First-principles data

According to r2SCAN with HSE06 band edges, aluminum-site cobalt in rhombohedral perovskite AlLaO<sub>3</sub> (under the most favourable growth conditions for the dopant, Δμ_Co = 0 eV and Δμ_Al = -5.19 eV relative to the elemental phases) (remark: not checked against measurements) has a formation energy E<sub>f</sub> of the defect with charge +1 for a Fermi level at the top of the valence band of -1.35 eV, a formation energy E<sub>f</sub> of the defect with charge 0 for a Fermi level at the top of the valence band of 0.01 eV, a formation energy E<sub>f</sub> of the defect with charge -1 for a Fermi level at the top of the valence band of 3.27 eV, a formation energy E<sub>f</sub> of the defect with charge -2 for a Fermi level at the top of the valence band of 8.02 eV and a formation energy for E<sub>F</sub> in the middle of the band gap of 0.01 eV. According to r2SCAN with HSE06 band edges, B on O's site in cubic Sc2O3 [Ia-3] (in the growth that favours it most, with chemical potentials relative to the elements of -1.35 eV for B and -6.43 eV for O) (remark: not checked against measurements) has a formation energy E<sub>f</sub> of the defect with charge +1 for a Fermi level at the top of the valence band of 0.37 eV. At the DFT-HSE06 level, indium-site potassium in cubic ordered In<sub>0.25</sub>Al<sub>0.75</sub>P [P-43m, #215] (chemically ordered alloy, elemental reservoirs (Δμ<sub>i</sub> = 0 for all species)) (remark: not checked against measurements) shows a formation energy E<sub>f</sub> of the defect with charge -2 for a Fermi level at the top of the valence band of 6.45 eV. At the r2SCAN with HSE06 band edges level, gallium-site strontium in luzonite Ga<sub>0.75</sub>Al<sub>0.25</sub>As [P-43m, #215] (chemically ordered alloy, growth conditions giving the lowest formation energy, Δμ(Sr) = -2.57 eV, Δμ(Ga) = -0.8 eV with respect to elemental Sr and Ga) (remark: not converged with the cell's size; not checked against measurements) shows a formation energy E<sub>f</sub> of the defect with charge 0 for a Fermi level at the top of the valence band of 3.01 eV, a formation energy E<sub>f</sub> of the defect with charge -1 for a Fermi level at the top of the valence band of 3.53 eV and a formation energy for E<sub>F</sub> in the middle of the band gap of 2.69 eV. According to r2SCAN with HSE06 band edges, cadmium-site potassium in hawleyite (CdS) (at chemical potentials of 0 eV (K) and 0 eV (Cd) with respect to the elemental reference phases) (remark: not checked against measurements) has a formation energy E<sub>f</sub> of the defect with charge +1 for a Fermi level at the top of the valence band of 1.02 eV, a formation energy E<sub>f</sub> of the defect with charge -1 for a Fermi level at the top of the valence band of 1.95 eV and a formation energy for E<sub>F</sub> in the middle of the band gap of 0.90 eV. At the DFT-HSE06 level, lead-site iron in rhombohedral ordered PbZr<sub>0.5</sub>Ti<sub>0.5</sub>O<sub>3</sub> [R3m, #160] (site 3a, first shell 9 × O at 2.77 Å on average, μ<sub>i</sub> = μ<sub>i</sub>(elemental)) (remark: a lower state may be missing; a hybrid suits this metal reservoir poorly; not checked against measurements) shows a formation energy E<sub>f</sub> of the defect with charge -1 for a Fermi level at the top of the valence band of 3.00 eV. According to DFT-HSE06, zirconium-site gallium in monoclinic ZrO<sub>2</sub> (Δμ<sub>i</sub> = 0 for all elements, relative to the elemental phases) (remark: a hybrid suits this metal reservoir poorly; not checked against measurements) has a formation energy E<sub>f</sub> of the defect with charge -3 for a Fermi level at the top of the valence band of 19.63 eV. At the DFT-HSE06 level, Ir on Sc's site in ScAl7N8 [Cm] (an ordered alloy, with the pure elements as reservoirs) (remark: a hybrid suits this metal reservoir poorly; not checked against measurements) shows a formation energy E<sub>f</sub> of the defect with charge -2 for a Fermi level at the top of the valence band of 15.01 eV, a formation energy E<sub>f</sub> of the defect with charge -3 for a Fermi level at the top of the valence band of 20.12 eV and a formation energy E<sub>f</sub> of the defect with charge -4 for a Fermi level at the top of the valence band of 25.41 eV. According to r2SCAN with HSE06 band edges + a polaron self-interaction correction, aluminum-site potassium in cubic ordered Ga<sub>0.25</sub>Al<sub>0.75</sub>P [P-43m, #215] (chemically ordered alloy, growth conditions giving the lowest formation energy, Δμ(K) = -0.84 eV, Δμ(Al) = -1.11 eV with respect to elemental K and Al) (remark: not converged with the cell's size; not checked against measurements) has a formation energy E<sub>f</sub> of the defect with charge -1 for a Fermi level at the top of the valence band of 5.58 eV and a formation energy for E<sub>F</sub> in the middle of the band gap of 4.43 eV. According to r2SCAN with HSE06 band edges, carbon in an interstitial position in orthorhombic perovskite ZrPbO<sub>3</sub> [Pbam, #55] (growth conditions chosen to minimise the dopant's formation energy, C chemical potential -0.09 eV referenced to the element) (remark: a lower state may be missing; not checked against measurements) has a formation energy E<sub>f</sub> of the defect with charge -2 for a Fermi level at the top of the valence band of 9.37 eV and a formation energy for E<sub>F</sub> in the middle of the band gap of 2.26 eV. At the r2SCAN+rVV10 with HSE06 band edges level, molybdenum in an interstitial position in triclinic ordered GeSe<sub>0.75</sub>S<sub>0.25</sub> [P-1, #2] (atomically ordered alloy, growth limit most favourable to defect formation, molybdenum chemical potential of -1.78 eV measured from the element) (remark: a lower state may be missing; not checked against measurements) shows a formation energy E<sub>f</sub> of the defect with charge +3 for a Fermi level at the top of the valence band of 2.43 eV, a formation energy E<sub>f</sub> of the defect with charge +2 for a Fermi level at the top of the valence band of 2.89 eV, a formation energy E<sub>f</sub> of the defect with charge +1 for a Fermi level at the top of the valence band of 3.61 eV, a formation energy E<sub>f</sub> of the defect with charge 0 for a Fermi level at the top of the valence band of 4.08 eV, a formation energy E<sub>f</sub> of the defect with charge -1 for a Fermi level at the top of the valence band of 5.14 eV and a formation energy E<sub>f</sub> of the defect with charge -2 for a Fermi level at the top of the valence band of 6.14 eV. According to DFT-HSE06, boron in an interstitial position in rhombohedral MoS<sub>2</sub> (Δμ<sub>i</sub> = 0 for all elements, relative to the elemental phases) (remark: a lower state may be missing; not checked against measurements) has a formation energy E<sub>f</sub> of the defect with charge -2 for a Fermi level at the top of the valence band of 5.37 eV. At the r2SCAN with HSE06 band edges + a polaron self-interaction correction level, Sr on Y's site in rhombohedral YOF [R-3m] (in the growth that favours it most, with chemical potentials relative to the elements of -5.69 eV for Sr and -8.04 eV for Y) (remark: not checked against measurements) shows a formation energy E<sub>f</sub> of the defect with charge 0 for a Fermi level at the top of the valence band of 1.95 eV. At the r2SCAN with HSE06 band edges level, titanium-site nickel in rutile TiO<sub>2</sub> [P4<sub>2</sub>/mnm, #136] (under the most favourable growth conditions for the dopant, Δμ_Ni = -1.42 eV and Δμ_Ti = -7.76 eV relative to the elemental phases) (remark: not checked against measurements) shows a formation energy E<sub>f</sub> of the defect with charge +2 for a Fermi level at the top of the valence band of 1.14 eV and a formation energy E<sub>f</sub> of the defect with charge +1 for a Fermi level at the top of the valence band of 2.27 eV. According to r2SCAN with HSE06 band edges, palladium in an interstitial position in FeSi-type RuSi (growth conditions chosen to minimise the dopant's formation energy, Pd chemical potential -0.37 eV referenced to the element) (remark: an unsure finite-size correction; a lower state may be missing; the defect may not keep this charge in a larger cell; not checked against measurements) has a formation energy E<sub>f</sub> of the defect with charge +4 for a Fermi level at the top of the valence band of 5.83 eV, a formation energy E<sub>f</sub> of the defect with charge +3 for a Fermi level at the top of the valence band of 5.62 eV, a formation energy E<sub>f</sub> of the defect with charge +2 for a Fermi level at the top of the valence band of 5.50 eV, a formation energy E<sub>f</sub> of the defect with charge +1 for a Fermi level at the top of the valence band of 5.44 eV and a formation energy E<sub>f</sub> of the defect with charge -2 for a Fermi level at the top of the valence band of 6.79 eV. According to DFT-HSE06, Se on O's site in α-TeO2 [P41212] (with the pure elements as reservoirs) (remark: not converged with the cell's size; not checked against measurements) has a formation energy E<sub>f</sub> of the defect with charge +4 for a Fermi level at the top of the valence band of -2.02 eV. According to r2SCAN with HSE06 band edges, Ca on Dy's site in Dy2O3 [Ia-3] (on the 8a site with 6 O neighbours at a mean 2.28 Å, in the growth that favours it most, with chemical potentials relative to the elements of -5.31 eV for Ca and -7.83 eV for Dy) (remark: the guest's 4f shell is frozen; not checked against measurements) has a formation energy E<sub>f</sub> of the defect with charge +1 for a Fermi level at the top of the valence band of 1.19 eV and a formation energy for E<sub>F</sub> in the middle of the band gap of -0.18 eV. At the r2SCAN with HSE06 band edges + a hydrogenic model with r2SCAN's band mass level, lithium in an interstitial position in monoclinic ordered Ga<sub>0.125</sub>Al<sub>0.875</sub>N [Cm, #8] (atomically ordered alloy, growth limit most favourable to defect formation, lithium chemical potential of -0.55 eV measured from the element) (remark: a lower state may be missing; not checked against measurements) shows a formation energy E<sub>f</sub> of the defect with charge 0 for a Fermi level at the top of the valence band of 4.23 eV. According to r2SCAN with HSE06 band edges, germanium-site gadolinium in alpha-quartz GeO<sub>2</sub> (under the most favourable growth conditions for the dopant, Δμ_Gd = -8.48 eV and Δμ_Ge = -3.08 eV relative to the elemental phases) (remark: not converged with the cell's size; the guest's 4f shell is frozen; not checked against measurements) has a formation energy E<sub>f</sub> of the defect with charge +2 for a Fermi level at the top of the valence band of 0.58 eV, a formation energy E<sub>f</sub> of the defect with charge +1 for a Fermi level at the top of the valence band of 2.24 eV, a formation energy E<sub>f</sub> of the defect with charge -1 for a Fermi level at the top of the valence band of 6.21 eV and a formation energy for E<sub>F</sub> in the middle of the band gap of 3.47 eV. At the r2SCAN+rVV10 with HSE06 band edges level, zinc-site calcium in zincblende ZnTe (under the most favourable growth conditions for the dopant, Δμ_Ca = -2.76 eV and Δμ_Zn = 0 eV relative to the elemental phases) (remark: not checked against measurements) shows a formation energy E<sub>f</sub> of the defect with charge 0 for a Fermi level at the top of the valence band of 1.44 eV and a formation energy for E<sub>F</sub> in the middle of the band gap of 1.44 eV. At the r2SCAN+rVV10 with HSE06 band edges level, magnesium-site tantalum in cubic ordered Mg<sub>0.75</sub>Cd<sub>0.25</sub>Te [P-43m, #215] (chemically ordered alloy, growth conditions giving the lowest formation energy, Δμ(Ta) = -0.09 eV, Δμ(Mg) = -1.42 eV with respect to elemental Ta and Mg) (remark: not checked against measurements) shows a formation energy E<sub>f</sub> of the defect with charge +2 for a Fermi level at the top of the valence band of 0.25 eV, a formation energy E<sub>f</sub> of the defect with charge +1 for a Fermi level at the top of the valence band of 0.99 eV, a formation energy E<sub>f</sub> of the defect with charge 0 for a Fermi level at the top of the valence band of 3.23 eV, a formation energy E<sub>f</sub> of the defect with charge -1 for a Fermi level at the top of the valence band of 5.80 eV, a formation energy E<sub>f</sub> of the defect with charge -2 for a Fermi level at the top of the valence band of 8.89 eV and a formation energy for E<sub>F</sub> in the middle of the band gap of 2.37 eV. According to r2SCAN with HSE06 band edges, titanium-site beryllium in tetragonal TiBaO<sub>3</sub> [P4mm, #99] (under the most favourable growth conditions for the dopant, Δμ_Be = -4.85 eV and Δμ_Ti = -8.88 eV relative to the elemental phases) (remark: the perfect host is probably unstable at 0 K; not checked against measurements) has a formation energy E<sub>f</sub> of the defect with charge +2 for a Fermi level at the top of the valence band of 1.23 eV, a formation energy E<sub>f</sub> of the defect with charge +1 for a Fermi level at the top of the valence band of 1.93 eV, a formation energy E<sub>f</sub> of the defect with charge -2 for a Fermi level at the top of the valence band of 4.70 eV and a formation energy for E<sub>F</sub> in the middle of the band gap of 1.39 eV. According to r2SCAN+rVV10 with HSE06 band edges, antimony-site fluorine in tetragonal ordered AlSb<sub>0.5</sub>As<sub>0.5</sub> [P-4m2, #115] (chemically ordered alloy, growth conditions giving the lowest formation energy, Δμ(F) = -5.22 eV, Δμ(Sb) = -0.48 eV with respect to elemental F and Sb) (remark: not checked against measurements) has a formation energy E<sub>f</sub> of the defect with charge +2 for a Fermi level at the top of the valence band of 1.70 eV, a formation energy E<sub>f</sub> of the defect with charge +1 for a Fermi level at the top of the valence band of 2.02 eV, a formation energy E<sub>f</sub> of the defect with charge 0 for a Fermi level at the top of the valence band of 2.08 eV, a formation energy E<sub>f</sub> of the defect with charge -2 for a Fermi level at the top of the valence band of 5.42 eV and a formation energy for E<sub>F</sub> in the middle of the band gap of 2.08 eV. According to r2SCAN with HSE06 band edges, antimony-site bismuth in cubic ordered AlSb<sub>0.125</sub>As<sub>0.875</sub> [F-43m, #216] (ordered alloy, Δμ_Bi = 0 eV and Δμ_Sb = 0 eV relative to the elemental phases) (remark: the defect may not keep this charge in a larger cell; not checked against measurements) has a formation energy E<sub>f</sub> of the defect with charge +2 for a Fermi level at the top of the valence band of 1.20 eV and a formation energy E<sub>f</sub> of the defect with charge +1 for a Fermi level at the top of the valence band of 0.86 eV. At the r2SCAN with HSE06 band edges level, Bi on C's site in B4C [Cm] (on the 2a site with 6 B neighbours at a mean 1.74 Å, in the growth that favours it most, with chemical potentials relative to the elements of 0 eV for Bi and -0.55 eV for C) (remark: not converged with the cell's size; the defect may not keep this charge in a larger cell; not checked against measurements) shows a formation energy E<sub>f</sub> of the defect with charge +2 for a Fermi level at the top of the valence band of 6.78 eV. According to DFT-HSE06, Ir on Pb's site in tetragonal PbTiO3 [P4mm] (with the pure elements as reservoirs) (remark: a hybrid suits this metal reservoir poorly; not checked against measurements) has a formation energy E<sub>f</sub> of the defect with charge -1 for a Fermi level at the top of the valence band of 4.61 eV. At the r2SCAN+rVV10 with HSE06 band edges level, cobalt in an interstitial position in 2H-MoTe<sub>2</sub> [P6<sub>3</sub>/mmc, #194] (growth conditions chosen to minimise the dopant's formation energy, Co chemical potential 0 eV referenced to the element) (remark: a lower state may be missing; the defect may not keep this charge in a larger cell; not checked against measurements) shows a formation energy E<sub>f</sub> of the defect with charge +2 for a Fermi level at the top of the valence band of 1.28 eV. According to r2SCAN with HSE06 band edges, niobium-site cadmium in B-Nb<sub>2</sub>O<sub>5</sub> [C2/c, #15] (under the most favourable growth conditions for the dopant, Δμ_Cd = -2.15 eV and Δμ_Nb = -7.36 eV relative to the elemental phases) (remark: not checked against measurements) has a formation energy E<sub>f</sub> of the defect with charge +3 for a Fermi level at the top of the valence band of 1.54 eV, a formation energy E<sub>f</sub> of the defect with charge +2 for a Fermi level at the top of the valence band of 2.42 eV, a formation energy E<sub>f</sub> of the defect with charge +1 for a Fermi level at the top of the valence band of 3.51 eV, a formation energy E<sub>f</sub> of the defect with charge 0 for a Fermi level at the top of the valence band of 5.30 eV, a formation energy E<sub>f</sub> of the defect with charge -1 for a Fermi level at the top of the valence band of 7.14 eV and a formation energy E<sub>f</sub> of the defect with charge -2 for a Fermi level at the top of the valence band of 8.31 eV. According to r2SCAN+rVV10 with HSE06 band edges, Pd on Ge's site in cristobalite-like GeSe2 [I-42d] (in the growth that favours it most, with chemical potentials relative to the elements of -0.69 eV for Pd and -0.63 eV for Ge) (remark: the defect may not keep this charge in a larger cell; an unsure finite-size correction; not checked against measurements) has a formation energy E<sub>f</sub> of the defect with charge +4 for a Fermi level at the top of the valence band of 2.46 eV. At the r2SCAN with HSE06 band edges level, lithium-site rhenium in ferroelectric NbLiO<sub>3</sub> (under the most favourable growth conditions for the dopant, Δμ_Re = 0 eV and Δμ_Li = -2.56 eV relative to the elemental phases) (remark: not checked against measurements) shows a formation energy E<sub>f</sub> of the defect with charge +4 for a Fermi level at the top of the valence band of -11.43 eV, a formation energy E<sub>f</sub> of the defect with charge +3 for a Fermi level at the top of the valence band of -8.89 eV, a formation energy E<sub>f</sub> of the defect with charge +2 for a Fermi level at the top of the valence band of -5.40 eV, a formation energy E<sub>f</sub> of the defect with charge +1 for a Fermi level at the top of the valence band of -1.61 eV, a formation energy E<sub>f</sub> of the defect with charge 0 for a Fermi level at the top of the valence band of 2.03 eV and a formation energy for E<sub>F</sub> in the middle of the band gap of -1.37 eV. According to DFT-HSE06, Y on Si's site in alpha-Si3N4 [P31c] (on the 6c site with 4 N neighbours at a mean 1.74 Å, with the pure elements as reservoirs) (remark: a hybrid suits this metal reservoir poorly; not checked against measurements) has a formation energy E<sub>f</sub> of the defect with charge -3 for a Fermi level at the top of the valence band of 15.92 eV. According to r2SCAN with HSE06 band edges, tantalum-site vanadium in ferroelectric TaLiO<sub>3</sub> [R3c, #161] (under the most favourable growth conditions for the dopant, Δμ_V = -6.2 eV and Δμ_Ta = -8.15 eV relative to the elemental phases) (remark: the defect may not keep this charge in a larger cell; not checked against measurements) has a formation energy E<sub>f</sub> of the defect with charge -4 for a Fermi level at the top of the valence band of 18.00 eV.